Calculated properties

At the DFT (r2SCAN) level, bromine at the Σ9 (114)[11̄0] symmetric tilt grain boundary in bcc molybdenum (substituting for Mo 1.3 Å from the boundary plane, one solute atom per 0.84 nm²) (remark: this method missed its lab check) shows a segregation energy from a substitutional site in bulk Mo (negative if bound) of -1.49 eV.